With BLYP, we obtain for the (110) face of ScFeIrRh (space group F-43m, #216) (6.5 Å film) a work function Φ of 3.53 eV.